Simulation summary

## argutite (germanium dioxide), Cu_{Ge}, charge -1, spin 1, about D2h symmetry, nucleus: Ge with 6 O at 1.84 to 1.92 Å, 2.85 Å from the atom with the most spin, mean of 2 alike
DD-PBE0 on HSE06 geometries results
remark: the isotropic part lacks core polarization
isotropic ⁷³Ge hyperfine coupling a: 4.82 MHz
axial ⁷³Ge hyperfine coupling b (A∥ = a + 2b): 0.07 MHz

## diamond-cubic Ge [Fd-3m], vacancy of Ge next to a vacancy of Ge, at the measured lattice, charge -3, spin 1/2, about C1 symmetry, nucleus: Ge with 3 Ge at 2.48 to 2.52 Å, 3.29 Å from the atom with the most spin
r2SCAN on HSE06 geometries results
remark: probably depends on the cell's size; sensitive to the k-mesh; the isotropic part lacks core polarization
isotropic ⁷³Ge hyperfine coupling a: -83.2 MHz
axial ⁷³Ge hyperfine coupling b (A∥ = a + 2b): -4.10 MHz

## zinc blende Si0.5Ge0.5, Va_{Si}–C_{Si} pair, an ordered alloy, charge +1, spin 1/2, about Cs symmetry, nucleus: Ge with 1 C at 2.08 Å and 3 Si at 2.44 Å, 3.41 Å from the atom with the most spin
PBEsol on HSE06 geometries results
remark: sensitive to the k-mesh; the isotropic part lacks core polarization
isotropic ⁷³Ge hyperfine coupling a: -5.33 MHz
axial ⁷³Ge hyperfine coupling b (A∥ = a + 2b): -1.07 MHz